The Hᵢ-Hf_Y associate in bixbyite Y₂O₃ (charge -1, spin 1/2, on the Y site with 6 O at a mean 2.28 Å, about C1 symmetry, nucleus: O with 4 Y at 2.22 to 2.29 Å, 4.46 Å from the atom with the most spin) was studied in DD-PBE0 on HSE06 geometries, where its isotropic ¹⁷O hyperfine constant A_iso equals -14.8 MHz, its axial component of the ¹⁷O hyperfine tensor, (A∥ − A_iso)/2 equals -3.55 MHz, its quadrupolar coupling constant χ of oxygen-17 equals -0.92 MHz and its N↑ − N↓ in the atom's Voronoi cell equals 0.066 electrons.

the transition state of the gas-phase ligand exchange Cu(acac)2 + Al(CH3)3 → Cu(acac)(CH3) + Al(acac)(CH3)2 (doublet path; acac: acetylacetonate) was studied in ωB97X-D3(BJ), where its imaginary-mode wavenumber (magnitude) equals 150 cm⁻¹, its Cu···Al separation in the additional bonding contact between the reactants equals 2.68 Å, its Cu-Al Mayer bond order (extra bond between the reactants) equals 0.12, its O···Al separation in the additional bonding contact between the reactants equals 2.19 Å, its O-Al Mayer bond order (extra bond between the reactants) equals 0.31 and its net Hirshfeld charge on the first reactant moiety equals 0.24 e.

A Zn atom (bonded to 5 O; 2.76 Å from the defect) at interstitial H (charge -1; as a hydroxyl; nearest metals In at 2.5 Å, Zn at 2.6 Å, In at 2.7 Å, In at 2.7 Å and Zn at 2.8 Å) in amorphous In-Ga-Zn oxide (In:Ga:Zn = 1:2:1) was studied in r²SCAN (remark: not checked against measurements; a learned potential made the glass; it may ionize in a larger cell; metals trap two of the electrons, and in HSE06 such forms are almost never as stable as charge +1; includes a lasting rearrangement of the glass; without the cell's charged background, about 0.2 eV higher per unit of positive charge; with the core hole its sign may differ), where its initial-state Zn 1s binding energy relative to the average for zinc in the defect-free film equals -0.24 eV and its initial-state contribution to the Zn 1s binding energy shift, referenced to the same atom with no defect present equals 0.48 eV.

Within rev-vdW-DF2, Al(C₂H₅)₃ adsorption on Al-terminated θ-phase CuAl₂(001) bearing 2.2 preadsorbed 1,1,1,5,5,5-hexafluoroacetylacetonate ligands per nm² (1.83 nm² cell, hfac: hexafluoroacetylacetonate) (remark: the layer rearranges into a lower form than its reference; the search may have missed a lower arrangement of the layer) is found to have a longest Al–C bond in the adsorbed species of 2.00 Å and a maximum C-C bond length within the adsorbate of 1.54 Å.

the surface reaction SiH₄_ad → SiH₃_ad + H_ad on Si-terminated WSi₂(112) (tetragonal phase) in the presence of 8.0 coadsorbed Cl per nm² (slab cell with a surface area of 1.24 nm²) was studied in rev-vdW-DF2 (remark: the layer has a lower arrangement that the search missed; the surface itself rearranges; counts from the reactant's rearranged layer; may include a further rebuilding of the surface), where its d(Si–H) at the transition state for the bond being cleaved equals 1.93 Å, its absolute value of the transition-state imaginary frequency, frozen slab equals 1050 cm⁻¹, its net charge on the adsorbate at the saddle point (Bader partitioning) equals -0.25 e and its ZPE correction to the forward barrier equals -0.05 eV.

Within PBEsol on HSE06 geometries, a Rh_Si center in 4H-SiC (4H polytype, charge -1, spin 1, on the hexagonal site of Si, about Cs symmetry, nucleus: C with 4 Si at 1.87 to 1.89 Å, 4.77 Å from the atom with the most spin, mean of 4 alike) (remark: the ground state is unsure) is found to have an isotropic ¹³C hyperfine coupling constant of 7.86 MHz, an axial component b of the carbon-13 hyperfine tensor (A∥ = a + 2b) of 0.97 MHz and a N↑ − N↓ in the atom's Voronoi cell of 0.019 electrons.

Within rev-vdW-DF2, the band of the C-H stretch of CH bonded to three C (16 modes per cell) on diamond(100)-(2×1), with one H on each dimer atom (1.0 nm² per periodic cell) (remark: not checked against measurements) is found to have an IR intensity per cell with the field normal to the surface of 150 km/mol.

Within r²SCAN, an O atom (bonded to 1 In and 2 Ga; 3.69 Å from the defect) at interstitial H (charge -1; as a hydroxyl; nearest metals Ga at 2.6 Å, In at 2.7 Å, In at 2.9 Å, In at 2.9 Å and Ga at 2.9 Å) in amorphous InGaO_x (In/Ga = 1/1) (remark: not checked against measurements; a learned potential made the glass; metals trap two of the electrons, and in HSE06 such forms are almost never as stable as charge +1; without the cell's charged background, about 0.2 eV higher per unit of positive charge; with the core hole its sign may differ) is found to have an initial-state O 1s binding energy relative to the average for oxygen in the defect-free film of 0.14 eV and an initial-state contribution to the O 1s binding energy shift, referenced to the same atom with no defect present of 0.02 eV.

Within r²SCAN, CdS [P6₃mc] (WZ, [10-10] tension, other σ_ij = 0) is found to have a ρv² of the slowest elastic wave at 19.4% elongation of 3.3 GPa.

Within r2SCAN molecular dynamics, the recoil ejection of MoO2 from the surface of monolayer of MoS₂ with S replaced by O at 2.9 per nm² (19.18 eV recoil along the outward surface normal applied to MoO₂ as a unit, bridging ligands included, 4 Mo-S and 4 O-Mo surface bonds, Mo 1.66 Å beneath the topmost atom, 1.40 nm² supercell, T = 0 K, single MD trajectory) is found to have an attractive force drawing MoO₂ back to the surface after 9.85 fs of 13.09 eV/Å, an attractive force drawing MoO₂ back to the surface after 23.33 fs of 9.32 eV/Å, an attractive force drawing MoO₂ back to the surface after 38.95 fs of 2.03 eV/Å, an attractive force drawing MoO₂ back to the surface after 54.53 fs of 2.93 eV/Å, an attractive force drawing MoO₂ back to the surface after 75.9 fs of 1.82 eV/Å and an attractive force drawing MoO₂ back to the surface after 96.1 fs of 1.65 eV/Å.

Within HSE06 on r2SCAN geometries, a Ga atom (bonded to 4 O; 3.34 Å from the defect) at interstitial H (charge -1; as H on metal; nearest metals In at 1.8 Å, In at 1.9 Å, In at 2.7 Å, In at 3.0 Å and Zn at 3.2 Å) in amorphous In-Ga-Zn oxide (In:Ga:Zn = 3:2:1) (remark: such values missed their lab check; a learned potential made the glass; usually not the lowest form at this charge) is found to have a ⁷¹Ga QCC (C_Q) of 19.0 MHz.

The Y_Hf-F_O associate in monoclinic HfO₂ (defect charge 0, O site with CN = 3, host d(O–Hf) = 2.04–2.14 Å) was studied in r²SCAN (remark: such values missed their lab check), where its ΔE_B(O 1s) w.r.t. perfect bulk (initial-state approx., 1 atom, 2.2 Å from defect center) equals -0.06 eV, its initial-state O 1s BE shift vs. the perfect crystal (avg. of 2 atoms, 2.3 Å from defect center) equals -0.28 eV, its ΔE_B(O 1s) w.r.t. perfect bulk (initial-state approx., 1 atom, 2.7 Å from defect center) equals -0.26 eV, its ΔE_B(O 1s) w.r.t. perfect bulk (initial-state approx., 1 atom, 2.9 Å from defect center) equals -0.20 eV, its ΔE_B(O 1s) w.r.t. perfect bulk (initial-state approx., 1 atom, 3.1 Å from defect center) equals 0.08 eV and its oxygen 1s initial-state core-level shift (CLS) in binding energy with respect to the pristine crystal, for the one atom with the lower value among 2 inequivalent types 3.3 Å from the center of the defect equals -0.09 eV.